Calculated properties

N2 on unpassivated, bare Cu(111), adsorbed without dissociation, 1.14/nm² by rev-vdW-DF2 -> shortest interfacial N-Cu bond, adsorbate N to substrate Cu 2.00 Å